{"compound": "triclinic BiMo6O72Y35", "space_group": "P1", "method": "DFT-HSE06", "theoretical E_g (with SOC) [eV]": 2.71}
{"compound": "Ga8SbAs7", "space_group": "F-43m", "system": "interstitial S", "method": "the study of a defect (r2SCAN, against HSE06's band edges)", "defect formation energy (DFE) with E_F at the center of the band gap, under defect-favoring growth conditions [eV]": 2.80, "interstitial formation energy at mid-gap (elemental reference) [eV]": 1.72}
{"compound": "monoclinic Rh2Te13Zr4", "space_group": "C2/m", "method": "r2SCAN+rVV10", "rigidity modulus [GPa]": 13, "Young's modulus [GPa]": 33}
{"compound": "tetragonal Ba3O7Zr2", "space_group": "I4/mmm", "method": "DD-r2SCANH with spin-orbit coupling", "theoretical band-gap energy [eV]": 5.68}
{"compound": "monoclinic Ba7F34Fe7", "space_group": "C2/m", "method": "r2SCAN+U", "rigidity modulus [GPa]": 25, "Young's modulus [GPa]": 66}
{"compound": "tetragonal BSe4Y5", "space_group": "I4/m", "method": "r2SCAN+rVV10", "D_calc [g/cc]": 5.57, "energy relative to competing phases [meV atom⁻¹]": 15, "atomization energy per atom [eV atom⁻¹]": 5.69, "D(E_F) [per eV per atom]": 0.30}
{"compound": "monoclinic ordered Zr0.5Ti2.5N2", "space_group": "C2/m", "system": "interstitial Be atom", "method": "DFT-r2SCAN", "binding energy (BE) of one additional Be atom [eV]": -1.07, "relaxation volume Ω_rel of an interstitial beryllium atom [Å³]": 7.9, "change in total cell magnetisation on addition of one beryllium atom [Bohr magnetons]": 0.00}
{"compound": "kesterite Ag2SnTe4Zn", "method": "r2SCAN+rVV10", "ΔE_f [eV atom⁻¹]": -0.24}